First-principles data

Co4TaTi5 [P4/mmm] by DFT (r2SCAN) -> volume-normalized absorption cross section of a small nanosphere in water (400–700 nm) 9.3 μm²/μm³, volume-normalized absorption cross section of a small nanosphere in water (700–1350 nm) 5.5 μm²/μm³
AuIn [Cmcm] by DFT (r2SCAN) -> volume-normalized absorption cross section of a small nanosphere in water (400–700 nm) 8.6 μm²/μm³, volume-normalized absorption cross section of a small nanosphere in water (700–1350 nm) 2.3 μm²/μm³
Ge4Ni2Y3 [C2/m] by DFT (r2SCAN) -> volume-normalized absorption cross section of a small nanosphere in water (400–700 nm) 14 μm²/μm³, volume-normalized absorption cross section of a small nanosphere in water (700–1350 nm) 6.1 μm²/μm³
HfIrPdZn [I-4m2] by DFT (r2SCAN) -> volume-normalized absorption cross section of a small nanosphere in water (400–700 nm) 15 μm²/μm³, volume-normalized absorption cross section of a small nanosphere in water (700–1350 nm) 4.2 μm²/μm³
Nd2Co2Al [Immm] by DFT (r2SCAN) -> volume-normalized absorption cross section of a small nanosphere in water (400–700 nm) 16 μm²/μm³, volume-normalized absorption cross section of a small nanosphere in water (700–1350 nm) 4.6 μm²/μm³
FeLaNi4 [P-6m2] by DFT (r2SCAN) -> volume-normalized absorption cross section of a small nanosphere in water (400–700 nm) 15 μm²/μm³, volume-normalized absorption cross section of a small nanosphere in water (700–1350 nm) 3.6 μm²/μm³
WC-type MoP by DFT (r2SCAN) -> volume-normalized absorption cross section of a small nanosphere in water (400–700 nm) 9.6 μm²/μm³, volume-normalized absorption cross section of a small nanosphere in water (700–1350 nm) 7.8 μm²/μm³
Ti3PN [Cmcm] by DFT (r2SCAN) -> volume-normalized absorption cross section of a small nanosphere in water (400–700 nm) 17 μm²/μm³, volume-normalized absorption cross section of a small nanosphere in water (700–1350 nm) 4.5 μm²/μm³
CaZn11Ga [C2/m] by DFT (r2SCAN) -> volume-normalized absorption cross section of a small nanosphere in water (400–700 nm) 7.6 μm²/μm³, volume-normalized absorption cross section of a small nanosphere in water (700–1350 nm) 2.4 μm²/μm³
InSbSn [Cm] by r2SCAN+rVV10 -> volume-normalized absorption cross section of a small nanosphere in water (400–700 nm) 7.8 μm²/μm³, volume-normalized absorption cross section of a small nanosphere in water (700–1350 nm) 2.2 μm²/μm³
InMg2Pd3 [P-3m1] by DFT (r2SCAN) -> volume-normalized absorption cross section of a small nanosphere in water (400–700 nm) 37 μm²/μm³, volume-normalized absorption cross section of a small nanosphere in water (700–1350 nm) 2.1 μm²/μm³
Au3Ta [P-6m2] by DFT (r2SCAN) -> volume-normalized absorption cross section of a small nanosphere in water (400–700 nm) 18 μm²/μm³, volume-normalized absorption cross section of a small nanosphere in water (700–1350 nm) 3.3 μm²/μm³